Simulation summary

formula, space group, case, theory, remark, result
gaseous Fe(C2H4)(CO)3, -, name: tricarbonyl(ethylene)iron, G0W0@ωB97X-D3(BJ)//ωB97X-D3(BJ), not checked against measurements; a ground state's spin is unsure, "binding energy of occupied level 19 (counted from the highest, with levels of like energy grouped) 16.6 eV; binding energy of occupied level 20 (counted from the highest, with levels of like energy grouped) 18.6 eV; binding energy of occupied level 21 (counted from the highest, with levels of like energy grouped) 19.0 eV; binding energy of occupied level 22 (counted from the highest, with levels of like energy grouped) 20.0 eV; binding energy of occupied level 23 (counted from the highest, with levels of like energy grouped) 24.9 eV; binding energy of occupied level 24 (counted from the highest, with levels of like energy grouped) 34.5 eV"
dissociation step H2(a) → 2 H(a) on Mo(110) bearing an adlayer of 2.3 EtCp per square nanometre, -, slab area 1.75 × 10⁻¹⁴ cm² per cell, harmonic transition-state theory on RPBE//rev-vdW-DF2, the saddle has no imaginary mode on a rigid slab; the saddle is mainly another motion than the bond's breaking, "log10 of the backward rate constant in s⁻¹ (300 °C, per site at unit coverages) 3.5; log10 of the reaction probability per collision from the gas (300 °C, if the layer doesn't block it) -4.9"
RhAl, Pm-3m, Au on Rh's site, PBEsol on r²SCAN geometries, not checked against measurements, solution energy (against bulk Au and bulk Rh) 2.27 eV
W-site Ag at the symmetric tilt grain boundary with (112) boundary plane and [1-10] tilt axis in C11b WSi2, -, "solute at its minimum-energy site, area per solute 0.82 nm²", r2SCAN, -, shortest Ag-Si distance from the solute 2.59 Å; shortest Ag-W distance from the solute 3.40 Å; Voronoi volume of the Ag solute 17.0 Å³
MoC, P-6m2, "Ag on Mo's site, rich limits set by the pure elements or spontaneous vacancies, ignoring other compounds", r2SCAN, not checked against measurements, "solution energy (Mo-rich, Ag from bulk Ag) 5.25 eV; solution energy (C-rich, Ag from bulk Ag) 4.82 eV"
amorphous In-Ga-Zn-O (In:Ga:Zn = 1:1:4), -, "O atom (bonded to 4 Zn at 1.89 to 2.41 Å), no defects, quench #6", LAK on r²SCAN geometries, such values missed their lab check; a learned potential made the glass, quadrupole coupling C_Q of ¹⁷O 1.96 MHz
(111)-oriented Si with 100% of its top-layer atoms carrying one CH3 apiece, -, "etch step (*Si)3Si(CH3) + HF(g) + HF(g) → (*Si)3SiF + CH4(g) + HF(g) (HF replacing CH3, with a second HF as the proton's relay), simulation box with 1.15 nm² in-plane area", HSE06-D3(BJ)//r²SCAN+rVV10, r2SCAN+rVV10 missed its lab check on barriers; a lower path may exist, activation barrier (from the adsorbed state) 2.27 eV; transition-state energy (relative to the separated reactants) 1.80 eV; reverse barrier (from the adsorbed products) 3.49 eV
"near-interfacial V_O defect with one Cl atom added, a-HfO2 on a-SiO2", -, "z = 5.5 Å into amorphous HfO2, with z = 0 at interface 1", HISS, one site in one model; not checked against measurements, binding energy (positive if bound) relative to a free Cl atom (charge +1 before and after) 4.15 eV; binding energy (positive if bound) relative to a free Cl atom (charge 0 before and after) 3.57 eV
clean Ge(001) 2×1, -, "reaction SiH3CH3(g) → SiH2CH3* + H* (dissociative adsorption; SiH2CH3 goes to the P atom and H to the Ge atom) at the two atoms of one dimer (bare Ge and bare P), slab model with a 2.56 nm² lateral cell", RPBE//r²SCAN+rVV10, r2SCAN+rVV10 missed its lab check on barriers, activation barrier (from the adsorbed state) 0.53 eV; transition-state energy (relative to the separated reactants) 0.55 eV; reverse barrier 1.32 eV
CH2CHCCCHCHC adsorbed on the Ir(100) surface, -, -, r²SCAN+rVV10//rev-vdW-DF2, the same calculation in rev-vdW-DF2 missed its lab check, formation energy (against CH4(g) and H2(g)) 5.97 eV
CW, #187, "random distribution of F on the C sublattice, concentration 6% on the carbon sublattice, 2.9 per 100 sites overall", LDA on PBEsol geometries, -, density of states at the Fermi level 0.26 states/(eV atom)
SiHI2 adsorbed on I-precovered (5.9 nm⁻²) Si-terminated Mo3Si(110), -, slab area 1.35 × 10⁻¹⁴ cm² per cell, r²SCAN+rVV10//rev-vdW-DF2, "the same calculation in rev-vdW-DF2 missed its lab check on clean surfaces; the layer rearranges into a higher form than its reference, and a lower one may exist; an adsorbed state may be short-lived", change in adsorption energy from the clean surface (positive if weaker) 2.26 eV
hydroxylated monoclinic HfO2(001) surface (7.6 bridging OH/nm²), -, "C atom (bonded to H and 2 O) of intact adsorbed HCOOH, coverage = 0.95/nm2", r²SCAN ΔSCF on r²SCAN+rVV10 geometries, "its lab check passed, but had no case like this; at best metastable, as a reacted form is lower; less sure, as electrons probably drifted into a level that the hole pulls down", "core-level C 1s binding energy (from the vacuum level of the adsorbate-free surface, calibrated to one measured line) 294.62 eV"
amorphous La2Si2O7, -, "reaction La-O + H2S → La-SH + H-O of one molecule with one La-O bond, at one 2.41 Å bond picked for a low transition state, with the attacked La bonded to 7 O, and the leaving O to 1 Si and 2 La at angles of 97° and 121° to the bond", PBE0-D3(BJ) on r²SCAN+rVV10 geometries, the same calculation in r2SCAN+rVV10 missed its lab check on reaction energies; a learned potential made the glass; other bonds change too; the search is unsure in glasses with a metal; the attacked bond doesn't fully break, "reaction energy (from the free gas and the empty glass, negative if favourable) -0.88 eV"
HF2⁻ attack on the Si-Si bond of Si(OH)3-SiH2CH3 in aqueous solution (carbon-doped silicon cluster model), -, "associative pathway, 3 additional explicit waters, etchant concentration 1 mol/L", r²SCAN-D4/SMD//B3LYP-D4, this method missed its lab check, "Gibbs energy of the reactant complex relative to the separated reactants (25 °C) 2.8 kJ/mol; Gibbs energy of the first transition state relative to the separated reactants (Si-F forms and H transfer, 25 °C) 48.3 kJ/mol; Gibbs energy of the intermediate relative to the separated reactants (adduct, 25 °C) 22.5 kJ/mol; Gibbs energy of the second transition state relative to the separated reactants (Si-Si breaks and H transfer, 25 °C) 81.9 kJ/mol; Gibbs energy of the product complex relative to the separated reactants (25 °C) -112.4 kJ/mol"
interstitial Co in amorphous GeO2, -, "net charge 0, mean of the cells", r2SCAN, a learned potential made the glass, Bader charge of Co (at the start of migration) 1.38 e; net spin moment (at the start of migration) 3 μB; distance from Co to its nearest atom (at the start of migration) 1.85 Å; strain energy of the glass (at the start of migration) 5.54 eV